DFT (PBE) run on ellisite (Tl3AsS3) finished: E_f = -0.30 eV per atom
r2SCAN+rVV10 run on Mg5CdPb6O12 (I4mm) finished: E_f = -1.71 eV per atom
DFT (PBEsol) run on TiIrO4 (Cmmm) finished: E_f = -1.94 eV per atom
DFT (PBE) run on K4SeS4 (P-43m) finished: E_f = -0.68 eV per atom
r2SCAN+rVV10 run on WCaPb2O6 (I4/m) finished: E_f = -2.20 eV per atom
DFT (PBE) run on AlGaIn2O6 (R3) finished: E_f = -1.94 eV per atom
vdW-DF-cx run on Sr2HfTiO6 (Fm-3m) finished: E_f = -3.56 eV per atom
DFT (PBEsol) run on α-ZrSi (Pnma) (remark: doubtful: it includes the strain energy of another functional's geometry) finished: E_f = -1.02 eV per atom [experiment: formation enthalpy = -37 kcal/mol (FeB type, 298 K)]